ZrBe2 (space group P6/mmm)
functional: DFT (PBEsol)
remark: not checked against measurements; the lattice has imaginary phonons at 295 K in one or more functionals
product ρλ of resistivity and mean free path (constant mean free path, along a): 12.6 ×10⁻¹⁶ Ω m²
product ρλ of resistivity and mean free path (constant mean free path, along c): 6.74 ×10⁻¹⁶ Ω m²
product ρλ of resistivity and mean free path (constant mean free path, averaged over directions): 9.78 ×10⁻¹⁶ Ω m²

amorphous form of W$_{36}$Si$_{14}$N$_{50}$, equal spin-up and spin-down densities imposed
functional: PBEsol on rescaled r2SCAN cells
remark: not checked against measurements; a learned potential made the glass
density: 10.72 g/cm³

glassy Ga$_2$O$_3$, O atom (bonded to 3 Ga; 3.08 Å from the defect) at an O vacancy (charge 0; the missing O was bonded to 3 Ga; nearest metals Ga at 1.3 Å, Ga at 1.7 Å, Ga at 3.0 Å, Ga at 3.2 Å and Ga at 3.3 Å)
functional: DFT (r2SCAN)
remark: such values missed their lab check; a learned potential made the glass; includes a lasting rearrangement of the glass
quadrupole coupling C_Q of ¹⁷O: 6.54 MHz
field-gradient asymmetry η: 0.56

Pt2Mo-type Ni$_2$V (space group Immm), r²SCAN geometry, a < b < c setting
functional: LAK
mean Fermi velocity: 4.14 ×10⁵ m/s